First-principles data

compound & symmetry & case & method & remark & result \\
\hline
4H-SiC & - & calcium atom occupying a carbon lattice site (CaC), 4H polytype, Ca on the hexagonal C site and relaxed off it, q = +3, 1 unpaired electron, carrier scattering excluded, averaged over directions & r²SCAN + T-matrix and Boltzmann transport & this method missed its lab check on dopants that give free carriers; the defect's scattering is probably a little low; leaves out scattering by the defect's spin or reorientation; may not be converged in the phonon mesh; rough, as its electronic state depends on the k-points & κ$_{ph}$ (T = 300 K, n$_{def}$ = 1 × 10¹⁷ cm⁻³) 426 W m⁻¹ K⁻¹; lattice thermal conductivity (LTC) with 1 × 10^18 defects/cm^3 at room temperature 405 W m⁻¹ K⁻¹; lattice thermal conductivity at room temperature for a defect concentration of 1 × 10¹⁹ cm⁻³ 304 W m⁻¹ K⁻¹; lattice thermal conductivity (LTC) with 1 × 10^20 defects/cm^3 at room temperature 134 W m⁻¹ K⁻¹ \\
ZnInGaO$_{4}$ & R3m & strontium atom occupying a zinc lattice site (SrZn), ordered structure, neutral defects, concentration 1 × 10²⁰ cm⁻³, directionally averaged & HSE06 (partly with r²SCAN force constants) + T-matrix and Boltzmann transport & the same calculation in r2SCAN missed its lab check; the real, disordered material conducts heat much less well & lattice thermal conductivity κ$_{L}$ at room temperature for a boundary mean free path of 20 nm 5.01 W m⁻¹ K⁻¹; lattice thermal conductivity κ$_{L}$ at room temperature for a boundary mean free path of 100 nm 7.87 W m⁻¹ K⁻¹; lattice thermal conductivity κ$_{L}$ at room temperature for a boundary mean free path of 1000 nm 11.8 W m⁻¹ K⁻¹ \\
alpha-Ga$_{2}$O$_{3}$ & R-3c & silicon at an interstitial site ($\mathrm{Si_{i}}$), +4 charge state, 1 × 10²⁰ defects per cm³, excluding scattering by free carriers, isotropic average & r²SCAN + T-matrix and Boltzmann transport & this method missed its lab check on dopants that give free carriers; the defect's scattering is probably a little low & phonon thermal conductivity at room temperature including only the defect's force-constant perturbation and not its mass 11.8 W m⁻¹ K⁻¹ \\